Simulation summary

PBEsol gives Nb3ZrO8 (I-42m) a ΔE$_f$ of -2.73 eV atom⁻¹. PET-OMat-S (machine-learned potential) gives In$_3$PAsSb (Cm, No. 8) a ΔE$_f$ of -0.16 eV atom⁻¹. r²SCAN+SOC gives Th$_2$GaH$_4$ (I4/mcm, No. 140) a ΔE$_f$ of -0.59 eV atom⁻¹. LDA predicts that Zr$_2$TaC$_3$ (P-3m1, No. 164) has a ΔE$_f$ of -0.90 eV atom⁻¹. WC predicts that Cd$_3$Ga$_2$SiO$_8$ (Cm, No. 8) (remark: doubtful: it includes the strain energy of another functional's geometry) has a ΔE$_f$ of -1.56 eV atom⁻¹. r2SCAN gives Cs$_6$AuCuO$_2$ (P-6m2, No. 187) (remark: doubtful: it includes the strain energy of another functional's geometry) a ΔE$_f$ of -0.68 eV atom⁻¹. PBE predicts that zircon-type yttrium phosphate has a ΔE$_f$ of -3.06 eV atom⁻¹. SevenNet-l3i5 (machine-learned potential) predicts that InGa$_6$As$_2$Sb$_5$ (R3m, No. 160) has a ΔE$_f$ of -0.16 eV atom⁻¹.